DFT (r2SCAN) predicts that Sn3Ti3Ta2Zr (Amm2) has a bulk modulus B of 139 GPa.

DFT (PBEsol) predicts that MoPbSe4 (P-1) has a bulk modulus B of 38 GPa.

PET-OMat-S (machine-learned potential) gives AgCo2Ta2 (P4/mbm) a bulk modulus B of 187 GPa.

DFT (r2SCAN) predicts that Cu2Gd2S5 (P42/m) has a bulk modulus B of 78 GPa.

MEAM (force field) gives NiFe2Mn (P4/mmm) a bulk modulus B of 162 GPa.

PET-OMat-S (machine-learned potential) gives LaFe2Zn2C (P4/mmm) (remark: doubtful: the cell is unstable against strain in DFT) a bulk modulus B of 111 GPa.

MACE-MPA-0 (machine-learned potential) gives BiNdO2Te (P21/m) a bulk modulus B of 65 GPa.

DFT (r2SCAN) gives HfN (P63/mmc) (initialized in the P63/mmc phase) a bulk modulus B of 277 GPa. Experiment gives HfN (rock salt, Fm-3m) a bulk modulus of 306 GPa (from single-crystal elastic constants).

MACE-MPA-0 (machine-learned potential) gives Hf2MnNi2 (Immm) a bulk modulus B of 135 GPa.

SevenNet-0+D3(BJ) (machine-learned potential) gives ZnLiNaSe2 (P3m1) a bulk modulus B of 36 GPa.

MACE-MPA-0 (machine-learned potential) gives Pd5ScAs (P4/mmm) a bulk modulus B of 138 GPa.

DFT-LDA predicts that Os2Sc (Fd-3m) (same cell size and shape as NpOs2) has a bulk modulus B of 210 GPa.

PET-OMat-S (machine-learned potential) predicts that Ni3Co3WTa (Amm2) has a bulk modulus B of 240 GPa.

DFT (r2SCAN) gives Nb6FeRh (Pm-3) a bulk modulus B of 212 GPa.

DFT (r2SCAN) predicts that Ga2NbTiAs2 (P4mm) (same cell size and shape as TiNbSi2As2) has a bulk modulus B of 162 GPa.

hybrid DFT (HSE06) predicts that SnAlLaCa (Amm2) has a bulk modulus B of 49 GPa.